Q: What does r²SCAN give for Sb on Si's site in beta-Si3N4 (space group P63/m) (net spin 1 μB at charge 0 and 0 μB at charge -1, in a metastable form at charge 0) (remark: it has rearranged away from the named sites; one charge is never the lowest (negative U); such values missed their lab check)?
A: The PL FWHM (0 K, electron capture, initial charge 0) is 0.65 eV.

Q: What does harmonic transition-state theory on rev-vdW-DF2 give for COOH(a) → CO2(a) + H(a) on Al3Sc(111)-Al/Sc (remark: this method missed its lab check on barriers)?
A: The log₁₀ of the forward rate constant kf (s⁻¹) at 200 °C is 7.5, the log₁₀ of the forward rate constant kf (s⁻¹) at 300 °C is 8.5, the log₁₀ of the forward rate constant kf (s⁻¹) at 400 °C is 9.3 and the log10 of the backward rate constant in site⁻¹ s⁻¹ at 300 °C and unit coverages is 0.4.